Computed values

r²SCAN predicts that the Ba1 O5 Sr2 Ti1(001) surface (space group Immm, No. 71) (terminated by Sr over 2 O, from the bulk band edges) has an E_vac − E_VBM of 2.13 eV.
r2SCAN+rVV10 predicts that the Cd1 Cu2 Se1 Sn1 Te3(001) surface (space group Cm, No. 8) (terminated by a half-occupied layer of Cu over 2 Te, from the bulk band edges) has an E_vac − E_VBM of 4.56 eV.
HSE gives the Br1 Nd1 S1(10-1) surface (space group P2₁/c, No. 14) (terminated by Br over Nd, from the bulk band edges) (remark: 4f levels left out) an E_vac − E_VBM of 6.48 eV.
HSE predicts that the B2 Mg3 Mn1 O8(100) surface (space group C2/m, No. 12) (terminated by O over Mg, O and B, from the bulk band edges) has an E_vac − E_VBM of 7.62 eV.
r²SCAN predicts that the n = 2 Ruddlesden–Popper Sr₃Ti₂O₇(101) surface (terminated by a half-occupied layer of Sr over O, Sr and O, from the bulk band edges) has an E_vac − E_VBM of 4.30 eV.
HSE gives the Nd1 O6 Sb1 Sr2(010) surface (space group P2₁/c, No. 14) (terminated by O over O and SrO, from the bulk band edges) (remark: 4f levels left out) an E_vac − E_VBM of 6.98 eV.
r²SCAN predicts that the Cu2 O4 Zn1(111) surface (space group Fd-3m, No. 227) (terminated by Cu over Zn, from the bulk band edges) has an E_vac − E_VBM of 4.14 eV.
HSE predicts that the o-Zr₃N₄(001) surface (terminated by N over N, Zr and Zr, from the bulk band edges) has an E_vac − E_VBM of 5.97 eV.
r²SCAN predicts that the Li1 P1 Sr1(10-10) surface (space group P6₃/mmc, No. 194) (terminated by Li (out of LiP) over P (out of LiP) and 2 Sr, from the bulk band edges) has an E_vac − E_VBM of 3.12 eV.
HSE gives the Ge7 Si25(110) surface (space group P1, No. 1) (terminated by Ge₄Si₄ over GeSi₇, from the bulk band edges) an E_vac − E_VBM of 5.01 eV.
r²SCAN gives the Li1 N1 O3(0001) surface (space group R-3c, No. 167) (terminated by a half-occupied layer of Li over NO₃, from the bulk band edges) an E_vac − E_VBM of 6.62 eV.
HSE predicts that the (20-1) surface of CaSb2F8 (space group C2/m) (ending in F over F and 2 F, from the bulk band edges) has an E_vac − E_VBM of 8.60 eV.
HSE gives the As5 I1 Te7(10-1) surface (space group Cm, No. 8) (terminated by I over Te, from the bulk band edges) an E_vac − E_VBM of 4.94 eV.
HSE predicts that the (101) surface of Ba2CaWN4 (space group Fddd) (ending in Ba over Ca, from the bulk band edges) has an E_vac − E_VBM of 2.39 eV.
r²SCAN gives the (121) surface of Sr3MgGe2 (space group Ibam) (ending in Sr over Sr and SrMg, from the bulk band edges) an E_vac − E_VBM of 2.29 eV.
HSE gives the tetragonal PtS(101) surface (terminated by S over 2 Pt, from the bulk band edges) an E_vac − E_VBM of 6.29 eV.
r2SCAN+rVV10 predicts that the Bi4 Sn1 Te7(0001) surface (space group P-3m1, No. 164) (terminated by Te over Bi, Te and Bi, from the bulk band edges) has an E_vac − E_VBM of 5.11 eV.
r²SCAN predicts that the (010) surface of CuAu2F8 (space group P21/c) (ending in F over Au, from the bulk band edges) has an E_vac − E_VBM of 9.17 eV.
HSE gives the (010) surface of K2H7P3O9 (space group P-1) (ending in H over KH, from the bulk band edges) an E_vac − E_VBM of 7.40 eV.
r²SCAN predicts that the (10-10) surface of SrScSi4N7 (space group P63mc) (ending in N over SrSi (out of SrScSi), 2 N, Sc (out of SrScSi), 2 Si, 2 N and Si2N3, from the bulk band edges) has an E_vac − E_VBM of 4.38 eV.
HSE gives the Al1 Cu2 Ga1 Se4(110) surface (space group I-4, No. 82) (terminated by CuGaSe₂ over CuAlSe₂, from the bulk band edges) an E_vac − E_VBM of 5.76 eV.
HSE predicts that the Ba3 O1 Sb2(100) surface (space group Pbam, No. 55) (terminated by O over Ba, from the bulk band edges) has an E_vac − E_VBM of 2.01 eV.
HSE predicts that the Ir1 O12 Sc6(10-11) surface (space group R-3, No. 148) (terminated by 2 O over Sc, from the bulk band edges) has an E_vac − E_VBM of 7.55 eV.
HSE gives the Ba3 Sb4(101) surface (space group Fdd2, No. 43) (terminated by Sb over Sb and Ba, from the bulk band edges) an E_vac − E_VBM of 3.88 eV.
HSE predicts that the K1 Li3 O4 Pb1(120) surface (space group P-1, No. 2) (terminated by Li over Li, Li and 3 O, from the bulk band edges) has an E_vac − E_VBM of 5.88 eV.
r²SCAN gives the stannite-type Cu₂MnSnSe₄(110) surface (terminated by Cu₂Se₁.₅ (out of Cu₂Se₂) over MnSnSe₂, from the bulk band edges) an E_vac − E_VBM of 5.51 eV.
r2SCAN+rVV10 predicts that the Ag3 Cs1 Se2(001) surface (space group C2/m, No. 12) (terminated by Cs over Se, from the bulk band edges) has an E_vac − E_VBM of 2.50 eV.
r2SCAN+U gives the melilite Sr₂CoSi₂O₇(100) surface (terminated by O over Sr, from the bulk band edges) an E_vac − E_VBM of 5.91 eV.
HSE predicts that the Ba1 S3(101) surface (space group P-42₁m, No. 113) (terminated by S over Ba, from the bulk band edges) has an E_vac − E_VBM of 5.08 eV.
HSE predicts that the Ba12 Cl5 F19(10-10) surface (space group P-62m, No. 189) (terminated by F over BaF, from the bulk band edges) has an E_vac − E_VBM of 7.10 eV.
r2SCAN+rVV10 predicts that the (10-10) surface of BaSrAs2 (space group P-62m) (ending in Ba over 2 As, from the bulk band edges) has an E_vac − E_VBM of 2.99 eV.
r²SCAN predicts that the Cs1 La1 O8 S2(10-2) surface (space group P2₁/c, No. 14) (terminated by O over O, O and SO, from the bulk band edges) has an E_vac − E_VBM of 7.79 eV.